First-principles data

[HSE06 on r²SCAN geometries] Si3Ge:S (P-4m2, [S] = 7.5×10²⁰ cm⁻³, 2.08% of Si sites), ordered alloy, periodic array of neutral dopants, site beside 2 Si and 2 Ge, at the undoped r2SCAN lattice, site symmetry mm2, no spin-orbit coupling (remark: not checked against measurements; another form is close in energy, and other methods may prefer it; its carriers are neither clearly free nor bound): shift of the valence band edge on doping (aligned at the host's cores) = -0.102 eV, spectral weight kept by the valence band edge = 95 %, share of the valence band edge on S = 1.8 %, shift of the conduction band edge on doping (aligned at the host's cores) = -0.073 eV, spectral weight kept by the conduction band edge = 95 %, share of the conduction band edge on S = 2.6 %
[r²SCAN+rVV10 on r²SCAN geometries] Ir (Fm-3m), cleavage through a sheet of Ru on Ir sites in the (111) plane, 3.91 Ru per nm² or 1 per 4 primitive cells of the plane, neutral cell, cut between atomic planes 2.22 Å apart (remark: not checked against measurements; may be of another magnetic state): change in the rigid work of separation per Ru atom (from the pure crystal's) = 0.31 eV, peak traction (in rigid separation, estimated at r2SCAN's peak opening) = 46.2 GPa, relative change in the peak traction (from the pure crystal's, estimated at r2SCAN's peak opening) = 2.5 %
[DD-PBE0 on HSE06 geometries] AlN (aluminum nitride), Pt(Al) defect, charge +2, spin 1/2, about Cs symmetry, nucleus: Al with 4 N at 1.85 to 1.94 Å, 2.97 Å from the atom with the most spin, mean of 2 alike: quadrupole coupling eQVzz/h of ²⁷Al = 8.32 MHz, net spin on the atom (in its Voronoi cell) = 0.000 electrons
[r²SCAN+rVV10] hydroxylated m-HfO2(-111) slab with 2.3 singly coordinated and 2.3 bridge-bonded OH groups per nm² of surface, Br atom (bonded to Br; accepting an H bond from O) of intact adsorbed Br2, coverage 0.76 per nm²: bond length Br-Br = 2.39 Å, hydrogen-bond length from H to its acceptor (accepted from O) = 2.48 Å, height above the adsorbate-free surface's top heavy atom = 2.3 Å
[r²SCAN+rVV10//rev-vdW-DF2] SiCl2* → SiCl* + Cl* on Ni/Si-terminated NiSi(111) with 3.5 Cl/nm² preadsorbed, 1.16 nm² cell (remark: the same calculation in rev-vdW-DF2 missed its lab check on clean surfaces' barriers; the saddle has no imaginary mode on a rigid slab; the surface itself rearranges): activation barrier from the adsorbed reactant = 0.17 eV, energy of the transition state less that on the clean surface, both relative to the gas = 0.37 eV
[r²SCAN+rVV10] wurtzite ZnO with 8.33% Be on the cation sublattice, (0001) film at +3% biaxial strain, one quasi-random Zn44Be4O48 cell, lowest unconstrained path found for polarization reversal in 48 formula units (remark: not checked against measurements): switching barrier = 48.8 meV per formula unit
[rev-vdW-DF2] low-cristobalite SiO2(101) (single-silanol coverage: 4.9 nm⁻²), band of the O-H stretch of hydrogen-bonded OH bonded to Si (one mode per cell) at the reacting site before the step Hf-O-H* + Ti(OMe)4 → Hf-O-Ti(OMe)3* + MeOH (earlier: HfCl4 binds at O-H and loses Cl as HCl, then H2O replaces the grafted group's Cl with OH, releasing HCl (three times)), 1.6 nm² cell: mean length of the stretching bonds = 0.994 Å
[LAK on r²SCAN geometries] amorphous In-Ga-Zn-O (In:Ga:Zn = 1:2:1), O atom (bonded to 1 In and 2 Ga; 2.72 Å from the defect) at an O vacancy holding one H (charge +1; as H on metal; the missing O was bonded to 2 In, 1 Ga and 1 Zn; nearest metals Zn at 2.0 Å, In at 2.2 Å, In at 2.3 Å, Ga at 2.5 Å and In at 3.3 Å) (remark: such values missed their lab check; a learned potential made the glass): quadrupole coupling C_Q of ¹⁷O = 5.30 MHz
[HSE06 ΔSCF on r²SCAN geometries] a-Ga-Zn-O (cation ratio Ga:Zn = 5:1), O atom (neighbours Ga at 1.84 Å (which has 4 O), Zn at 2.04 Å (3 O), Zn at 2.06 Å (4 O), Zn at 2.10 Å (5 O); 2.65 Å from the defect) at an O vacancy (charge 0; the missing O was bonded to 1 Ga and 2 Zn; nearest metals Ga at 1.5 Å, Zn at 1.6 Å, Zn at 2.5 Å, Ga at 3.2 Å and Ga at 3.5 Å) (remark: not checked against measurements; a learned potential made the glass): core-level O 1s binding-energy shift (relative to its element's mean in the defect-free film) = -0.10 eV
[DFT (PBEsol)] wurtzite AlN with Zn on 16.7% of the cation sites and Ti on 16.7% of the cation sites, (0001) film at +3% biaxial strain, one quasi-random Al32Zn8Ti8N48 cell, lowest unconstrained path found for polarization reversal in 48 formula units (remark: not checked against measurements): switching barrier = 62.0 meV per formula unit
[r²SCAN on HSE06 geometries] Ge (germanium), N(Ge)-Si(Ge) complex, at the measured lattice, charge 0, spin 1/2, about Cs symmetry, nucleus: N with 1 Si at 1.80 Å and 2 Ge at 1.99 to 2.00 Å, part of the defect, 3.02 Å from the atom with the most spin: quadrupole coupling eQVzz/h of ¹⁴N = -3.56 MHz, net spin on the atom (in its Voronoi cell) = 0.095 electrons
[r2SCAN meta-GGA] 4H-silicon carbide (P6_3mc), Sc(Si)-H(i) complex, 4H polytype, charge -2, on the Si site with 4 C at 1.88 to 1.89 Å, atom: C with 3 Si at 1.80 to 1.83 Å and 1 Sc at 2.13 Å, 2.1 Å from the defect: Bader charge of C (ground state) = -2.64 e, change in the Bader charge of C (from the perfect crystal) = 0.09 e
[DD-RSH-CAM] ordered In0.25Al0.75P (P-43m), Mo(In) defect, an ordered alloy: distance from the Mo atom to its nearest neighbour, P (charge +1) = 2.38 Å, displacement of the Mo atom from the lattice site (charge +1) = 0.02 Å, distance from the Mo atom to its nearest neighbour, P (charge 0) = 2.42 Å, displacement of the Mo atom from the lattice site (charge 0) = 0.09 Å, distance from the Mo atom to its nearest neighbour, P (charge -1) = 2.47 Å, displacement of the Mo atom from the lattice site (charge -1) = 0.01 Å
[HSE06 hybrid DFT] baddeleyite (zirconium dioxide), Cl(O)-Y(Zr) complex, charge -1, spin 1/2, on the O site with 3 Zr at a mean 2.09 Å, about C1 symmetry, nucleus: Zr with 7 O at 2.00 to 2.34 Å, 3.29 Å from the atom with the most spin (remark: not checked against measurements): quadrupole coupling eQVzz/h of ⁹¹Zr = 24.3 MHz, field-gradient asymmetry η = 0.49
[r²SCAN with half a core hole] amorphous InGaZnO4 of low density (4.75 g/cm³), O atom (neighbours Ga at 1.96 Å (which has 4 O), In at 2.19 Å (5 O), In at 2.21 Å (5 O), In at 2.25 Å (5 O); 2.71 Å from the defect) at an O vacancy (charge +2; the missing O was bonded to 2 In, 1 Ga and 1 Zn; nearest metals Ga at 2.1 Å, In at 2.2 Å, In at 2.7 Å, Zn at 2.9 Å and Ga at 3.1 Å), 1 eV broadening, energy scale calibrated to ZnO's measured peak (remark: such values missed their lab check; a learned potential made the glass; includes a lasting rearrangement of the glass): onset of the O K-edge absorption (where the cross-section reaches 0.25 Mb) = 531.95 eV, centroid of the O K-edge absorption (over 528 to 548 eV) = 538.65 eV, peak energy of the O K-edge absorption (1st of 4 peaks) = 533.8 eV, peak energy of the O K-edge absorption (2nd of 4 peaks) = 536.6 eV, peak energy of the O K-edge absorption (3rd of 4 peaks) = 539.6 eV, peak energy of the O K-edge absorption (4th of 4 peaks) = 545.4 eV
[r2SCAN meta-GGA] W on Zr's site in amorphous Ni50Zr50, mean over sites (remark: a learned potential made the glass): Bader charge of W = -0.33 e, Bader volume of W = 20.4 Å³, magnetic moment of W = 0 μB, distance from W to its nearest atom = 2.47 Å
[DFT (PBEsol)] hydroxylated MgO(111), with 13.1 bridging OH per nm², band of the O-H stretch of weakly hydrogen-bonded OH bonded to Hf and three Mg (the lower in wavenumber of 2 such; one mode per cell) at the reacting site after the step O-H* + Hf(NMe2)4 → O-Hf(NMe2)3* + HNMe2, 0.9 nm² cell (remark: not checked against measurements; the product may have lower forms; rough, from few k-points): infrared intensity (per cell, summed over both in-plane directions) = 110 km/mol
[HSE06 hybrid DFT] c-boron nitride, Fe(B) defect, charge -1, spin 2, about D2d symmetry, nucleus: Fe with 4 N at 1.84 Å, part of the defect and with the most spin: net spin on the atom (in its Voronoi cell) = 3.346 electrons, net s spin on the atom (in its PAW sphere) = 0.020 electrons, net p spin on the atom (in its PAW sphere) = 0.144 electrons, net d spin on the atom (in its PAW sphere) = 3.126 electrons
[PBEsol on r²SCAN geometries] WC (tungsten carbide) (P-6m2), Pd(C) defect (remark: not checked against measurements): solution energy (against bulk Pd and diamond) = 7.93 eV
[rev-vdW-DF2] Al(CH3CH(CH2)CH3)2Cp adsorbed on Al/Cu-terminated η2-CuAl(001) (axes b < c < a) (remark: this method missed its lab check; an adsorbate's ring lies on the surface, and has nearly left its metal): formation energy (against Al(CH3CH(CH2)CH3)2Cp(g)) = -1.76 eV, formation energy (against Al(s), CH4(g) and H2(g)) = 9.14 eV
[DFT (PBEsol)] otherwise H-covered Si(110), band of the Si-Cl stretch of Cl bonded to Si (2 modes per cell) at the reacting site after the step SiH2Cl2(g) → SiH2Cl* + Cl* (at two bonded surface atoms (bare Si and bare Ge)), 1.3 nm² cell (remark: not checked against measurements; the product may have lower forms; rough, from few k-points): infrared intensity (per cell, summed over both in-plane directions) = 92 km/mol
[r²SCAN+rVV10//rev-vdW-DF2] AlH2Cp(ads) → AlH2(ads) + C5H5(ads) on Al/Rh-terminated RhAl (110) (remark: the same calculation in rev-vdW-DF2 missed its lab check; an adsorbate's ring lies on the surface, and has nearly left its metal): activation barrier from the adsorbed reactant = 0.44 eV
[r2SCAN meta-GGA] GaAs (gallium(III) arsenide), Cu(Ga)-V(As) complex, charge +1, atom: Cu with 3 As at 2.30 Å, part of the defect: Bader charge of Cu (ground state) = 0.16 e
[binary-encounter-Bethe (BEB) theory on G0W0 levels//ωB97X-D3(BJ)] gaseous InH2(tBu), name: (tert-butyl)dihydridoindium (remark: not checked against measurements): total electron-impact ionization cross section at 70 eV = 17.4 Å², total electron-impact ionization cross section at 100 eV = 16.8 Å², total electron-impact ionization cross section at 200 eV = 13.3 Å², total electron-impact ionization cross section at 500 eV = 7.89 Å², total electron-impact ionization cross section at 1000 eV = 4.82 Å²